First-principles data

formula & space group & method & remark & formation energy [eV per atom] & measured \\
\hline
ZrHf$_2$SiO$_8$ & No. 25 & PBE & - & -2.98 & - \\
ordered Mg$_{0.5}$Zn$_{0.5}$S$_{0.5}$Se$_{0.5}$ & No. 160 & PET-MAD-S 1.6 (machine-learned potential) & - & -1.07 & - \\
Mg$_2$Hg$_3$Pt$_3$ & No. 6 & PBE & - & -0.29 & - \\
ordered InP$_{0.75}$As$_{0.25}$ & No. 38 & PBE+D3(BJ) & - & -0.19 & - \\
ZnPbSe$_2$ & No. 156 & PBEsol & - & -0.43 & - \\
Zn3SeTe2 & Imm2 & PBEsol & - & -0.48 & - \\
AgNaTe & No. 129 & r2SCAN & - & -0.66 & - \\
GaNaSeTe & No. 99 & PET-OMat-S (machine-learned potential) & - & -0.35 & - \\
ZrS$_2$ & No. 225 & PBEsol & - & -1.36 & ZrS2 (P-3m1): formation enthalpy -135.3 kcal/mol (298 K) \\
SnHfSiGeO$_8$ & No. 8 & r2SCAN & doubtful: it includes the strain energy of another functional's geometry & -2.45 & - \\
CO2 & I-42d & MACE-MPA-0+D3(BJ) (machine-learned potential) & - & -1.11 & - \\
ZnAuMn$_2$ & No. 123 & SevenNet-0 (machine-learned potential) & - & 0.00 & - \\
BiTl & No. 221 & SevenNet-0 (machine-learned potential) & - & 0.06 & - \\
ordered Zr$_{0.5}$Ti$_{0.5}$N & No. 123 & RPBE & doubtful: it includes the strain energy of another functional's geometry & -1.49 & - \\
ZnHgS2 & P3m1 & MACE-MPA-0 (machine-learned potential) & - & -0.44 & - \\
AlKSTe & No. 25 & PBE & - & -0.88 & - \\
GeSc$_2$Te$_4$ & No. 166 & PBE & - & -0.29 & - \\
ordered CdSe$_{0.8}$Te$_{0.2}$ & No. 119 & PET-MAD-S 1.6 (machine-learned potential) & - & -0.72 & - \\
YInGa2O6 & P-3m1 & PBEsol & - & -2.30 & - \\
CdSnO$_2$ & No. 11 & PBE+D3(BJ) & - & -1.12 & - \\
Al3GaO6 & R3 & WC & - & -2.92 & - \\
HfBa$_2$Te$_4$ & No. 139 & MACE-MPA-0 (machine-learned potential) & - & -1.33 & - \\
PbTi2HfS6 & P4/mmm & PBEsol & - & -0.82 & - \\
ScMg$_3$ & No. 194 & PBE & - & 0.21 & - \\
LiSbOSe & No. 160 & PBEsol & - & -0.93 & - \\
BeTeO$_4$ & No. 82 & LAK & - & -1.58 & - \\
Zr$_3$LaSi$_4$ & No. 6 & PBEsol & doubtful: it includes the strain energy of another functional's geometry & -0.83 & - \\
Al$_{11}$Ta$_2$Ti$_3$ & No. 99 & r2SCAN & doubtful: it includes the strain energy of another functional's geometry & -0.40 & - \\
Ga$_2$NSb & No. 156 & r2SCAN+rVV10 & doubtful: it includes the strain energy of another functional's geometry & 0.13 & - \\
Ni2CuSn & P3m1 & LDA & doubtful: it includes the strain energy of another functional's geometry & -0.12 & - \\
ordered NbS$_{0.5}$Se$_{1.5}$ & No. 187 & LDA & doubtful: it includes the strain energy of another functional's geometry & -0.98 & - \\
ordered WS$_{1.5}$Se$_{0.5}$ & No. 156 & SCAN & doubtful: it includes the strain energy of another functional's geometry & -0.76 & - \\